Calculated properties

## amorphous In$_2$O$_3$, O atom (bonded to 4 In; 3.77 Å from the defect) at an O vacancy (charge +2; the missing O was bonded to 3 In; nearest metals In at 2.1 Å, In at 2.2 Å, In at 2.4 Å, In at 2.8 Å and In at 3.3 Å)
DFT (r2SCAN) results
remark: not checked against measurements; a learned potential made the glass; without the cell's charged background, about 0.2 eV higher per unit of positive charge; with the core hole its sign may differ
initial-state chemical shift of the O 1s binding energy from its mean in the defect-free film: 0.93 eV
initial-state O 1s core-level binding energy shift relative to the same atom in the defect-free structure: 0.19 eV

## rutile tin(IV) oxide in P4$_2$/mnm, Sn-site Cd (Cd$_{Sn}$), charge -1, spin 1/2, about C2h symmetry, nucleus: Sn with 6 O at 2.01 to 2.08 Å, 3.63 Å from the atom with the most spin, mean of 4 alike
DD-PBE0 on HSE06 geometries results
remark: the isotropic part lacks core polarization
isotropic component of the tin-119 hyperfine tensor: 70.4 MHz
A$_{dip}$(¹¹⁹Sn) (A∥ = A$_{iso}$ + 2A_dip): -1.56 MHz

## Ru(10-11) with one Ru atom 4.4 Å below the surface replaced by F
BEEF-vdW on rescaled rev-vdW-DF2 geometries results
remark: the same calculation in rev-vdW-DF2 missed its lab check on pure metals
E$_{sub}$ (F from HF(g) − ½H$_2$(g), Ru to Ru(s)): 4.38 eV

## zinc blende Si$_{0.5}$Ge$_{0.5}$, defect pair of Si-site C and a Ge-site vacancy (C$_{Si}$–V$_{Ge}$), atomically ordered alloy, net magnetization 1 μB/cell (q = -1), 0 μB/cell (q = -2)
hybrid DFT (HSE06) results
remark: the same atoms are lower as another defect
total mass-weighted distortion ΔQ (-1/-2): 1.60 amu^½ Å
maximum displacement of any atom between the q = -1 and q = -2 geometries: 0.21 Å

## beta-Ga2O3 in C2/m, F on O's site next to Fe on Ga's site, in its lowest form at each charge
hybrid DFT (HSE06) results
remark: the pair may not be bound; not checked against measurements
(1+/2+) double donor level above the valence band: 0.32 eV
pressure coefficient of the energy separation from the VBM up to the (+2/+1) level: 14 meV/GPa
rate of change with pressure of E$_C$ − E$_T$ for the (+2/+1) level: 32 meV/GPa

## hydroxylated wz-ZnO(0001) (5.6 μ-OH nm⁻²), surface O atom (bonded to H and Zn, and to Si of the adsorbate; donating an H bond to O; 0.6 Å above the adsorbate-free surface's top heavy atom) beside intact adsorbed SiF4, θ = 0.92 nm⁻²
r2SCAN+rVV10 results
remark: the slab has an unscreened polarization field; a bond of the surface opens
bond distance R(O–H): 0.99 Å
bond distance R(O–Zn): 2.05 Å
surface–adsorbate O–Si bond length: 1.70 Å
H···acceptor distance of the hydrogen bond donated to O: 1.72 Å

## amorphous In-Ga-Zn oxide (In:Ga:Zn = 1:3:2), O atom (bonded to 3 Ga; 3.48 Å from the defect) at an O vacancy with one H 2.6 Å away (charge -1; as H on metal; the missing O was bonded to 1 Ga and 3 Zn; the metals nearest to the vacant site are Ga at 1.5 Å, Zn at 1.7 Å, Zn at 1.8 Å, Zn at 3.0 Å and Ga at 3.3 Å)
DFT (r2SCAN) results
remark: such values missed their lab check; a learned potential made the glass; metals trap two of the electrons, and in HSE06 such forms are almost never as stable as charge +1
¹⁷O QCC (C_Q): 5.52 MHz
electric field gradient asymmetry parameter: 0.18

## sphalerite-type Al$_{0.67}$Sc$_{0.33}$N with Ca and Si occupying 8.33% and 8.33% of the cation sublattice, respectively, stress-free, Al$_{24}$Sc$_{16}$Si$_4$Ca$_4$N$_{48}$ SQS supercell, one configuration
r2SCAN+rVV10 results
remark: not checked against measurements
cell length a: 4.580 Å

## substrate-free HfO$_2$ film with a thickness of 6 cation layers, cut parallel to the (001) plane of the polar Pca21 crystal, polar along c, 1×2 in-plane supercell, 2 ion pairs adsorbed (OH⁻ on the positive side, H⁺ on the negative side), 1 substitutional magnesium on hafnium sites and 1 oxygen vacancy per 52 Å² supercell, dopants in the cation plane nearest the positive polar surface
PBEsol on r2SCAN+rVV10 geometries results
remark: the same calculation in r2SCAN+rVV10 missed its lab check; the doped film is only metastable with the dopants in the middle; includes a lasting rearrangement of the host with the dopants in the middle; includes a rearrangement of a face with the dopants in the middle
ΔE$_{seg}$ from the slab center, negative if favorable: -0.031 eV per Mg

## amorphous In-Ga oxide (In:Ga = 1:1), nearest metal to an H on metal at an O vacancy holding one H (charge -1; with two electrons trapped on metals)
LAK on r2SCAN geometries results
remark: such values missed their lab check; a learned potential made the glass; some sites may ionize in a larger cell; some sites aren't minima in HSE06; some sites include a lasting rearrangement of the glass; most sites are probably less stable than at charge +1
site-averaged magnitude of the ⁷¹Ga NMR quadrupolar coupling C_Q (18 such Ga sites): 20.0 MHz
⁷¹Ga QCC magnitude (C_Q), min. of 18 sites where the metal is Ga: 8.8 MHz
absolute ⁷¹Ga C_Q (highest of 18 sites where that metal is Ga): 33.8 MHz
site-to-site variation (1σ) in the magnitude of the ⁷¹Ga nuclear quadrupole coupling constant C_Q among 18 gallium sites: 7.9 MHz
mean magnitude of the ⁷¹Ga quadrupole coupling constant C_Q over the 14 sites bonded to 3 O and 1 H: 20.8 MHz
mean magnitude of the ⁷¹Ga quadrupole coupling constant C_Q over the 4 sites bonded to 4 O and 1 H: 17.1 MHz

## gaseous MoCp2(NH2)2, name: diamidobis(cyclopentadienyl)molybdenum
G0W0@ωB97X-D3(BJ)//ωB97X-D3(BJ) results
remark: not checked against measurements
BE of occupied level 7 (levels counted from the highest, degeneracies grouped): 11.1 eV
BE of occupied level 8 (levels counted from the highest, degeneracies grouped): 12.6 eV
BE of occupied level 9 (levels counted from the highest, degeneracies grouped): 13.1 eV
BE of occupied level 10 (levels counted from the highest, degeneracies grouped): 13.3 eV
BE of occupied level 11 (levels counted from the highest, degeneracies grouped): 13.6 eV
BE of occupied level 12 (levels counted from the highest, degeneracies grouped): 13.9 eV

## reaction Pt(MeCp)(CH3)3(g) + CH3CH(CH3)OH(g) → Pt(s) + cyclo[C(CH2)CHCHCHCH](g) + CH3C(CH3)O(g) + 3 CH4(g)
ωB97M(2) with measured sublimation enthalpies results
remark: the same calculation in ωB97M-V missed its lab check
heat of reaction at 298 K (ΔH): -1.24 eV

## aluminium nitride, defect pair of Al-site Mg and Al-site Zn (Mg$_{Al}$–Zn$_{Al}$), charge -1, spin 1/2, about Cs symmetry, nucleus: Al with 4 N at 1.85 to 1.91 Å, 2.97 Å from the atom with the most spin
hybrid DFT (HSE06) results
remark: the isotropic part lacks core polarization
²⁷Al Fermi contact coupling A$_{iso}$: 3.19 MHz
b(²⁷Al) = (A$_∥$ − A$_{iso}$)/2: 0.36 MHz

## F_i in amorphous InGaZnO$_4$ with a low mass density of 4.75 g/cm³, electron chemical potential at the CBM, ½F$_2$ as the reservoir
DFT (r2SCAN) results
remark: a learned potential made the glass; not checked against measurements
root-mean-square deviation of the formation energy from its site average, charge -1: 0.15 eV

## β-Si3N4(0001) with 6.0 NH2 and 6.0 NH per nm², band of the scissor of BH2 bonded to B and N (2 modes per cell) at the reacting site after the step N-H* + B2H6 → N-B2H5* + H2, 1.5 nm² cell
DFT (PBEsol) results
remark: such values missed their lab check in r2SCAN+rVV10; the product may have lower forms
intensity-weighted band centre (harmonic): 1134 cm^-1

## clean Si$_{0.25}$Ge$_{0.75}$(001) (2 × 1), band of the rock of CH3 bonded to Si (mixed with the wag of SiH2 bonded to C and Si; 2 modes per cell) at the reacting site after the step SiH3CH3(g) → SiH2CH3* + H* (at the two atoms of one dimer (bare Si and bare Si)), in-plane cell area of 2.5 nm²
DFT (PBEsol) results
remark: the product may have lower forms
intensity-weighted band centre (harmonic): 822 cm^-1

## interstitial Cl in amorphous Ga-Zn oxide (Ga:Zn = 2:1), at a site where it rests at charge -1 as a chloride ion, with Cl bonded to Zn at 2.28 Å, Zn at 2.71 Å, Zn at 2.82 Å, Fermi level at the conduction band minimum, against ½Cl2
HSE06 (relaxed in HSE06) results
remark: a learned potential made the glass; not checked against measurements; one site in one model
E^f (q = -1): -1.38 eV

## bare α-quartz SiO$_2$(0001) closed by siloxane bridges, etch step (*O)3SiF + HF(g) → (*O)2SiF2 + *OH (HF breaking the Si-O back bond; once the site has reacted with 1 HF), simulation cell of 1.44 nm²
RPBE//r2SCAN+rVV10 results
remark: r2SCAN+rVV10 missed its lab check on barriers
ΔE‡ relative to the adsorbed reactants: 1.23 eV
energy of the transition state with respect to the infinitely separated reactants: 1.17 eV
reverse activation barrier: 0.73 eV

## uncovered Al(111) surface, reaction Cl* + AlMe2* → AlMe2Cl (ligand's removal by a reducing agent's fragment; following AlMe2Cl → AlMe2* + Cl*; the grafted Al is bonded to two Al of the surface), A = 1.10 nm² per surface cell
r2SCAN+rVV10 results
ZPE(separated products) − ZPE(initial state): 0.01 eV

## α-Al2O3 in R-3c, interstitial Ta, charge +2, spin 1/2, about Ci symmetry
hybrid DFT (HSE06) results
remark: this charge is never the stable one
total spin-up minus spin-down population of the Al atoms: 0.05 electrons
total spin-up minus spin-down population of the O atoms: 0.28 electrons
total spin-up minus spin-down population of the Ta atoms: 0.68 electrons

## H interstitial in amorphous In-Hf-Zn-O (In:Hf:Zn = 3:1:2), average of all samples
HSE06 (relaxed in HSE06) results
remark: a learned potential made the glass; the activation energy is too high, to judge by measurements on In-Ga-Zn oxides
migration energy for long-range transport measured from the global-minimum site, charge state +1: 1.30 eV

## gaseous VOCl, name: chlorooxovanadium
G0W0@ωB97X-D3(BJ)//ωB97X-D3(BJ) results
remark: not checked against measurements
BE of occupied level 1 (levels counted from the highest, degeneracies grouped): 9.4 eV
BE of occupied level 2 (levels counted from the highest, degeneracies grouped): 11.5 eV
BE of occupied level 3 (levels counted from the highest, degeneracies grouped): 11.5 eV
BE of occupied level 4 (levels counted from the highest, degeneracies grouped): 11.5 eV
BE of occupied level 5 (levels counted from the highest, degeneracies grouped): 11.9 eV
BE of occupied level 6 (levels counted from the highest, degeneracies grouped): 12.9 eV

## gallium monoarsenide, Ga-site Hf (Hf$_{Ga}$), charge 0, spin 1/2, about D2 symmetry, nucleus: Ga with 4 As at 2.45 to 2.46 Å, 4.04 Å from the atom with the most spin, mean of 4 alike
r2SCAN on HSE06 geometries results
remark: another electronic state than HSE06's; the isotropic part lacks core polarization; in a test radical the isotropic part was over 25% off the all-electron value
A$_{iso}$(⁶⁹Ga): 29.4 MHz
b(⁶⁹Ga) (axial hf term, A∥ = a + 2b): 0.44 MHz

## the aqueous oxidation of the Ge-Si bond of GeH(SiH3)2-SiH3 (a cluster model of SiGe) by peracetic acid with HF, 3 further explicit waters, etchant at 1 mol/L, its parts already together, one-step oxidation
PBE0-D3(BJ)/SMD//B3LYP-D4 results
remark: this method missed its lab check; the change with temperature is unreliable; ωB97M-V's barriers for Ge and SiGe are far above those from measured etch rates
log10 k (Eyring, per bond, k in s⁻¹, 80 °C, 1 M preassociated etchant): -4.0

## ordered Hf$_{0.5}$Zr$_{0.5}$O$_2$ in Pc, defect pair of Hf-site Sc and Hf-site Si (Sc$_{Hf}$–Si$_{Hf}$), polar orthorhombic phase, Hf and Zr in alternate (001) planes, charge -1, C1 symmetry, local vibrational mode: the 2nd highest of 3, mainly a stretch of O-Si
DFT (r2SCAN) results
remark: its lab check passed, but had no case like this; the structure may be metastable in r2SCAN
²⁸Si→³⁰Si isotope shift of the harmonic frequency for the defect's Si atom: -7.5 cm^-1
¹⁶O → ¹⁸O isotope shift of the harmonic frequency for an O atom 1.65 Å from the defect Si atom: -28.0 cm^-1

## Zn2SnO4 (P4122) with Ce on 6.25% of the Sn sites (7.7×10²⁰ cm⁻³), periodic array of neutral dopants, at the undoped r2SCAN lattice, no spin-orbit coupling
TASK on r2SCAN geometries results
remark: not checked against measurements
host-core-aligned shift of the valence band maximum (VBM) with doping: 0.002 eV
spectral weight retained by the valence band edge: 98 %
projection of the VBM state onto Ce: 0.6 %
conduction-band shift ΔE$_c$ relative to the undoped crystal, aligned at the host cores: 0.098 eV
remaining spectral weight at the bottom of the conduction band: 90 %
Ce contribution to the conduction band minimum: 3.9 %

## exchange reaction Mo(CH$_3$)$_2$F$_4$(g) + Al(CH$_3$)$_3$(g) → Mo(CH$_3$)$_3$F$_3$(g) + Al(CH$_3$)$_2$F(g)
ωB97X-D3(BJ) results
entropy of activation at 298 K and 1 bar (singlet pathway, from separated reactants): -207.3 J/(mol K)
change in zero-point energy on going from the free reactants to the singlet transition state: 10.7 kJ/mol

## V interstitial in a-Ti$_{47}$N$_{33}$O$_{20}$, seeded in the largest open-volume sites and relaxed, site-averaged
DFT (r2SCAN) results
remark: this method missed its lab check; a learned potential made the glass; an estimate, as the glass settled further at some sites; single hops understate the barrier to diffusion
solution energy at the saddle point of the lowest-barrier hop, relative to bulk V: 1.36 eV

## Si vacancy near the amorphous SiO$_2$/amorphous InGaZnO$_4$ interface, within non-crystalline SiO$_2$, 1.8 Å from interface no. 1
TASK results
remark: one site in one model; shallow levels aren't counted; includes a wider rearrangement of the stack
stable charge state at the VBM of amorphous InGaZnO$_4$: 2 e
stable charge state with the Fermi level at the conduction band minimum of a-InGaZnO$_4$: -4 e

## Mo(110) slab with a p(2×1) array of O adatoms in threefold-coordinated hollows (½ monolayer), C atom (in C9H24N3Zr; bonded to 2 H, N, C and Zr) of reacted Zr(NEtMe)4 (split into C9H24N3Zr (on Mo and O) and C3H8N (on Mo)), θ = 0.55 nm⁻²
r2SCAN ΔSCF on r2SCAN+rVV10 geometries results
remark: not checked against measurements; other products may be lower
core-level C 1s binding-energy shift (relative to C bonded to 2 H, N and C in gaseous Zr(NEtMe)4, after adding the adsorbate-free surface's work function): 0.24 eV
initial-state part of the C 1s shift (relative to C bonded to 2 H, N and C in gaseous Zr(NEtMe)4, after adding the adsorbate-free surface's work function): 2.30 eV
final-state (screening) part of the C 1s shift (relative to C bonded to 2 H, N and C in gaseous Zr(NEtMe)4, after adding the adsorbate-free surface's work function): -2.06 eV

## diffusion of the interstitial N along the coincidence interface of RuAl(110) with N-terminated TiN(111), 13:21 coincidence cell, rotation angle 11.3°, TiN strained by 1.7% and -1.2%
DFT (PBEsol) results
remark: the same calculation in r2SCAN missed its lab check; an idealized interface
segregation energy of the defect from the RuAl lattice interior (negative = trapped at the boundary): -0.25 eV

## hexagonal lanthanum sesquioxide, defect pair of O-site F and La-site Y (F$_{O}$–Y$_{La}$), most stable geometry for each charge state
DD-r2SCAN results
remark: not checked against measurements
(1−/1+) transition level above the valence band: 5.48 eV
pressure coefficient of the energy separation from the VBM up to the (+1/-1) level: 31 meV/GPa
rate of change with pressure of E$_C$ − E$_T$ for the (+1/-1) level: -28 meV/GPa